- benzene adsorbed on α-cristobalite SiO2(101) with 2.4 OSiMe3 and 2.4 OH per nm², molecularly adsorbed at 0.61 per nm²: rev-vdW-DF2//r²SCAN+rVV10 (remark: not checked against measurements; one of several forms of this termination) electronic adsorption energy ΔE_ads, exothermic negative -0.45 eV